{"formula": "Ta3Ti3WIr5", "sg": "Cmm2", "case": "1 + 1 superlattice", "xc": "GGA-PBEsol", "heat of formation [eV/atom]": -0.6}
{"formula": "trigonal Co2AlSi2", "sg": "P-3m1, No. 164", "xc": "r²SCAN", "heat of formation [eV/atom]": -0.5}
{"formula": "CrCu2In", "sg": "Fm-3m", "xc": "GGA-PBEsol", "heat of formation [eV/atom]": 0.2}
{"formula": "orthorhombic Pt2Rh2CuAl3", "sg": "Pmmm, No. 47", "case": "periodic 3/3 multilayer", "xc": "r²SCAN", "heat of formation [eV/atom]": -0.9}
{"formula": "orthorhombic TiPdSi", "sg": "Pnma, No. 62", "xc": "PET-OMat-S (machine-learned potential)", "heat of formation [eV/atom]": -0.8}
{"formula": "monoclinic Pd3AuIn", "sg": "C2/c, No. 15", "xc": "r²SCAN+SOC", "remark": "doubtful: it includes the strain energy of another functional's geometry", "heat of formation [eV/atom]": -0.4}
{"formula": "orthorhombic Pt2Pd2Ni2AlGa", "sg": "Pmmm, No. 47", "case": "periodic 2/2 multilayer", "xc": "r²SCAN", "remark": "doubtful", "heat of formation [eV/atom]": -0.5}
{"formula": "tetragonal Sc6In2CN", "sg": "P4/mmm, No. 123", "case": "periodic 2/2 multilayer", "xc": "GGA-PBEsol", "heat of formation [eV/atom]": -1.0}
{"formula": "Sr2Al2Sn3", "sg": "C2/m", "xc": "rMS-RPBEl", "remark": "doubtful: it includes the strain energy of another functional's geometry", "heat of formation [eV/atom]": -0.3}
{"formula": "orthorhombic Ta2Mo2CoIrRh2", "sg": "Pmmm, No. 47", "case": "periodic 2/2 multilayer", "xc": "r²SCAN+rVV10", "heat of formation [eV/atom]": -0.3}
{"formula": "orthorhombic HfZr2N", "sg": "Cmc21, No. 36", "xc": "r²SCAN", "heat of formation [eV/atom]": -1.1}
{"formula": "monoclinic ZrSeS", "sg": "P2/m, No. 10", "xc": "DFT-LDA", "remark": "doubtful: it includes the strain energy of another functional's geometry", "heat of formation [eV/atom]": -1.5}